monoclinic ZrMgNa2S4 (P2/m, No. 10)
functional: DFT (PBEsol)
hole effective mass (harmonic mean over directions): 0.574 m₀
G_VRH: 32.86 GPa
E_Hill: 81.70 GPa
Poisson's ratio (Voigt–Reuss–Hill average): 0.243
isotropic aggregate VP: 5.642 km/s

Cd4Cl3FAt4 (I-42m)
functional: r²SCAN+D3(BJ)
hole effective mass (harmonic mean over directions): 1.061 m₀

cubic CuLi2As (F-43m, No. 216)
functional: DFT (PBEsol)
hole effective mass (harmonic mean over directions): 0.131 m₀
G_VRH: 45.44 GPa
E_Hill: 111.8 GPa
c11: 97.24 GPa
c12: 54.97 GPa

trigonal SnB2O3H2 (P31m, No. 157)
functional: r²SCAN+rVV10
hole effective mass (harmonic mean over directions): 0.521 m₀